First-principles data

Crystal	Symmetry	System	Theory	Remark	Density of states N(E) averaged over approximately E_F ± 0.2 eV [states/eV per atom]
orthorhombic HfZr2N3(010) slab	Pmmn, #59	film 9.2 angstroms in thickness	PBE	doubtful	0.416
monoclinic MoReS4	C2/m, #12	two-dimensional (2D) nanosheet, 2-layer	LDA	-	0.451